Simulation summary

Hf2Au (space group I4/mmm), (101) surface, ending in Hf over Hf by r²SCAN => E_vac − EF 3.6 eV
Hf5Ge2.25Sn0.75 (space group P63/mcm), random alloy by r²SCAN => mixing enthalpy ΔH_mix 17.4 meV per atom, interaction parameter of mixing Ω_mix 0.247 eV per shared site, ρ_calc 12.07 g/cm^3, (V − V_Vegard)/V_Vegard 0.2 %
rhombohedral molybdenum disulfide, Re atom occupying a Mo lattice site, at the allowed chemical potentials that minimize its formation energy by r2SCAN+rVV10 with HSE06 band edges => formation energy with the Fermi level at midgap 0.73 eV
Cd2SeS (space group P3m1), Se vacancy by r2SCAN+rVV10 with HSE06 band edges (remark: further charges may be stable) => (2+/0) defect level above the top of the valence band 0.74 eV, (2+/0) defect level below the bottom of the conduction band 0.99 eV
MgAu2F8 (0 1 0) surface (space group P21/c, #14), F termination above AuF2 (out of AuF3), F (out of AuF3) and Mg, from the bulk band edges by HSE => ionization energy 9.9 eV
AuCrS2 (01-15) surface (space group R-3m, #166), a half layer of Au termination above S by r²SCAN => unoccupied surface-state depth (Ec − Ess) 0.13 eV, average surface stress (fxx + fyy)/2 (positive in tension) 0.5 N/m
In3SeS3 (1 0 0) surface (space group I-43m, #217), S termination above In3SeS2 by r²SCAN => specific surface energy 0.2 J m-2
AgCd2GaTe4 (space group I-42m), (110) surface, ending in Te over 2 Cd, from the bulk band edges by r2SCAN+rVV10 => ionization energy 5.4 eV
CaMg2Au (space group Cmcm), (100) surface, ending in CaMg2Au over CaMg2Au by r²SCAN => specific surface energy 0.9 J m-2
PdSO4 (space group C2/c), interstitial Pd, in the growth that favours it most by r2SCAN with HSE06 band edges => formation energy with the Fermi level at midgap 1.84 eV
2H-WS2 (space group P63/mmc), interstitial Cu by HSE => (+/0) defect level above the top of the valence band 1.51 eV, (+/0) defect level below the bottom of the conduction band 0.08 eV
DyMoO4Cl (space group C2/m, #12), Dy antisite on the Mo site, at the allowed chemical potentials that minimize its formation energy by r2SCAN with HSE06 band edges (remark: further charges may be stable) => formation energy with the Fermi level at midgap 6.43 eV
Ba3Zn4Si2 (2 0 -1) surface (space group C2/m, #12), Zn termination above Zn by r²SCAN => E_vac − EF 3.1 eV
wurtzite aluminum nitride, complex of a Ga atom occupying an Al lattice site and a Si atom occupying an Al lattice site by r²SCAN => lowest energy found relative to the nearest-neighbour configuration for defects 4.37 Å apart in charge state +1 0.02 eV
VP4 (vanadium tetraphosphide) (space group C2/c, #15), (0 0 1) surface plane, 2 P termination above V by r²SCAN => unoccupied surface-state depth (Ec − Ess) 0.17 eV, average surface stress (fxx + fyy)/2 (positive in tension) 1.0 N/m
DyMg (space group Pm-3m), (111) surface, ending in Mg over Dy by r²SCAN => E_vac − EF 3.5 eV
Te2O3F2 (space group P-1, #2), N atom occupying an O lattice site, 2i, frac. coords. 0.39 0.15 0.07, growth conditions minimizing the defect's E_form by r2SCAN+rVV10 with HSE06 band edges (remark: further charges may be stable) => defect formation energy of the +1 charge state for EF at the valence band edge 2.33 eV, defect formation energy of the 0 charge state for EF at the valence band edge 3.51 eV, defect formation energy of the -1 charge state for EF at the valence band edge 4.99 eV
MoxHf1−xSe2 (x = 0.65) (space group R3m, #160), configurationally random alloy by r2SCAN+rVV10 => average first-neighbour Mo–Se interatomic distance 2.55 Å, average first-neighbour Hf–Se interatomic distance 2.65 Å
Zn2GaO2N (space group Cmc21), (110) surface, ending in ZnGaON over ZnGaON, from the bulk band edges by HSE => ionization energy 6.8 eV
Rh4Si5 (space group P21/m, #11), dilute limit of Ga doping by r²SCAN (remark: it replaces Si) => E_sol at the solubility limit -0.19 eV, ΔV 1.3 Å³ per solute atom
MgAl2TiO6 (space group R3, #146), missing O atom, Wyck. 9b, frac. coords. 0.06 0.7 0.28 by r2SCAN with HSE06 band edges (remark: further charges may be stable) => (2+/+) defect level above the top of the valence band 3.43 eV, (2+/+) defect level below the bottom of the conduction band 1.81 eV, (+/0) defect level above the top of the valence band 4.01 eV, (+/0) defect level below the bottom of the conduction band 1.23 eV
La3BiO6 (space group R-3), Bi and La on each other's sites, charge: 0 by r²SCAN => ΔE for site exchange of a nearby atom pair 0.08 eV
CdIn4Sb4Se (space group R3m), (10-11) surface, ending in In over Se by r2SCAN+rVV10 => E_vac − EF 5.0 eV
CuNbO3 (space group P21/c, #14), C atom occupying an O lattice site, site 4e, (x, y, z) = (0.05, 0.06, 0.81), μ limit with the lowest defect E_form by r2SCAN with HSE06 band edges => defect formation energy of the +2 charge state for EF at the valence band edge 4.62 eV, defect formation energy of the +1 charge state for EF at the valence band edge 5.64 eV, defect formation energy of the 0 charge state for EF at the valence band edge 5.59 eV, defect formation energy of the -1 charge state for EF at the valence band edge 6.81 eV, defect formation energy of the -2 charge state for EF at the valence band edge 8.23 eV